According to r²SCAN, Zn2Sn5P8 (space group P-42m) has an ε∞ (r2SCAN) of 11.42.
According to r²SCAN, alpha-yttrium sulfide fluoride has an ε∞ (r2SCAN) of 5.34.
According to r²SCAN, HfRb2S5Zn2 (space group #63) has an ε∞ (r2SCAN) of 4.67.
At the r²SCAN level, AlCd2O6Ta (space group #14) shows an ε∞ (r2SCAN) of 4.65.
According to r²SCAN, GaLiN2Sr (space group #14) has an ε∞ (r2SCAN) of 5.60.
At the r²SCAN level, S5Sc4Te (space group #5) shows an ε∞ (r2SCAN) of 8.39.
According to r²SCAN, BeMg2Te4Zn (space group #7) has an ε∞ (r2SCAN) of 6.05.
At the r²SCAN level, Be2BPN4 (space group Pc) shows an ε∞ (r2SCAN) of 4.40.
According to r²SCAN, pentalithium aluminate (space group #61) has an ε∞ (r2SCAN) of 2.68.
According to r²SCAN, F16MoO2Te3Ti3 (space group #1) has an ε∞ (r2SCAN) of 3.44.
At the r²SCAN level, O20Sn3Ti7 (space group #65) shows an ε∞ (r2SCAN) of 5.93.
According to r²SCAN, BiO3Y (space group #148) has an ε∞ (r2SCAN) of 4.25.
According to r²SCAN, BeN4WZn2 (space group #82) has an ε∞ (r2SCAN) of 6.44.
At the r²SCAN level, Cd12Hg5S12Se6Sn (space group #8) shows an ε∞ (r2SCAN) of 6.85.
At the r²SCAN level, Lu3Cu3Sb4 (space group I-43d) shows an ε∞ (r2SCAN) of 23.34.
At the r²SCAN level, S2TeZn3 (space group #9) shows an ε∞ (r2SCAN) of 6.35.
At the r²SCAN level, sodium bismuth sulfide (space group #141) shows an ε∞ (r2SCAN) of 14.26.
At the r²SCAN level, LiNaO4W (space group #91) shows an ε∞ (r2SCAN) of 2.93.
At the r²SCAN level, lithium orthoniobate (space group #31) shows an ε∞ (r2SCAN) of 3.07.
At the r²SCAN level, Bi2SSe2 (space group #62) shows an ε∞ (r2SCAN) of 14.20.
According to r²SCAN, Cl2Cs2K2PdTe2 (space group #55) has an ε∞ (r2SCAN) of 4.98.
At the r²SCAN level, niobyl phosphate (space group #85) shows an ε∞ (r2SCAN) of 3.90.
At the r²SCAN level, AsH4Si2 (space group #148) shows an ε∞ (r2SCAN) of 2.16.
According to r²SCAN, Al4As4TeZn (space group #82) has an ε∞ (r2SCAN) of 8.54.
At the r²SCAN level, lithium metaaluminate (space group #227) shows an ε∞ (r2SCAN) of 2.94.
According to r²SCAN, Be3Te5Zn2 (space group #4) has an ε∞ (r2SCAN) of 7.21.
At the r²SCAN level, SiTe3Y (space group #148) shows an ε∞ (r2SCAN) of 7.96.
According to r²SCAN, TlLuW2O8 (space group C2/c) has an ε∞ (r2SCAN) of 4.84.
At the r²SCAN level, BeSe3Zn2 (space group #9) shows an ε∞ (r2SCAN) of 6.13.
At the r²SCAN level, Ba7CdO28Sr6 (space group #2) shows an ε∞ (r2SCAN) of 3.35.
According to r²SCAN, Zn3Be4O7 (space group Cmc21) has an ε∞ (r2SCAN) of 3.45.
According to r²SCAN, CaHgTe2 (space group C2/m) has an ε∞ (r2SCAN) of 7.53.